Computed values

Calculations on the band of the Si-Cl stretch of Cl bonded to Si (one mode per cell) at the reacting site before the step SiCl2(g) + Cl* → SiCl3* (at a surface Si atom) on Cl-covered Si(001)-2×1 (2.4 nm² cell) with rev-vdW-DF2 (remark: not checked against measurements) yield an IR intensity per cell with the field normal to the surface of 12 km/mol.

With r2SCAN+rVV10, we obtain for the band of the skeletal bend at Si bonded to C and three O (the higher in wavenumber of 2 such; one mode per cell) at the reacting site after the step O-H* + SiPh(OMe)3 → O-SiPh(OMe)2* + MeOH on amorphous SiO2 with 4.1 OH/nm² (simulation cell of 1.5 nm²) (remark: not checked against measurements; one small patch, and a learned potential made the glass; the product may have lower forms; less sure, as it couples to atoms that were held) an IR intensity per cell with the field normal to the surface of 15 km/mol.